Formula  Symmetry  Method  Result
triclinic V2Cu3Bi4O14  P-1, triclinic  r2SCAN  hole mass (along c) 4.1 m_e
Sr9Ge3N2  P-3m1  r2SCAN  plasma frequency 1.90 eV; rms Fermi velocity 2.97 ×10⁵ m/s; resistivity times mean free path 45.1 ×10⁻¹⁶ Ω m²; lowest plasma frequency 1.81 eV; highest plasma frequency 1.94 eV; resistivity times mean free path along best axis 42.9 ×10⁻¹⁶ Ω m²